GGA-PBE gives the (110) surface of CsKSnCl6 in F-43m (3.7 Å film) a CBM depth below vacuum of 4.18 eV.
PBE+D3(BJ) predicts that the (1 1 0) surface of orthorhombic CuAl₂ in Pmmm (8.7 Å film) (remark: doubtful: it includes the strain energy of another functional's geometry) has an E_surf of 1.34 J/m^2.